At the r²SCAN level, CaAgVO4 (Pnma) shows a high-frequency relative permittivity of 4.09, a min ω_opt(Γ) of 27 cm⁻¹ and a max. Gamma-point phonon frequency (incl. LO/TO splitting) of 914 cm⁻¹.

According to r2SCAN+U, Cu3BO3 (R-3c) (temperature: 300) has a c-axis lattice thermal conductivity at 300 K from the Boltzmann transport equation with r2SCAN+U of 1.31 W/(m K).

According to r2SCAN+DMFT at 600 K with no U on the anions and a fixed double counting, Mn3Sb (Cmcm) (double counting: fixed, bands: r2scan, kelvin: 600) has a sensitivity of the electrical resistivity to a factor-of-ten decrease in the assumed scattering rate of 0.00 %, a paramagnetic-state power factor at 600 K from dynamical mean-field theory of 0.2 μW/(cm K²) and a paramagnetic DMFT electronic thermal conductivity at 600 K of 6.1 W/(m K).

According to r²SCAN, Sc4TaN5 (I4/m) has a photon-energy span of the optically clear window above the lowest-lying plasmon mode of 0.25 eV, an energy width of the hyperbolic regime of 0.00 eV, a CIE 1976 a,b chroma of 55, a perceptual lightness L* of 51, an a* value of 53 and a CIELAB b* of 13.

At the r2SCAN+rVV10 level, Mg2Te13 (C2) shows a volume of 32.8 Å3/atom.

At the PBEsol level, SrCaAlSi2 (Pnma) shows an E_form of -0.39 eV/atom.

According to r²SCAN, Cs8Zn3BeTi4O16 (C2) has a bulk modulus B of 57 GPa.

According to r2SCAN+rVV10, KSiAs (P6_3mc) has a G of 28 GPa and a Young modulus of 69 GPa.

At the AFQMC on the volume (with the RPA's size correction and r2SCAN+rVV10's curve) level, Tl2SiF6 (Fm-3m) shows an AFQMC equilibrium volume of 16.86 Å3/atom.

According to r²SCAN, Al6O3N4 (P6_3/mmc) has an E_form of -2.19 eV/atom.

At the r²SCAN level, CsIrTaO6 (Imma) shows a ρ of 7.23 g/cm3, an energy above the lowest-energy combination of other phases of 12 meV atom⁻¹ and a crystal binding energy relative to isolated atoms of 5.57 eV/atom.

According to r²SCAN, AlOs2O6 (P42/mnm) has a magnetization M of 0.08 Bohr magnetons per atom.